Computed values

[mBEEF] InGaPSb [Pmmm]: electronic density of states near the Fermi level (within about 0.2 eV) = 0.462 states/eV per atom, Fermi-surface average of vF = 8.849 10⁵ m/s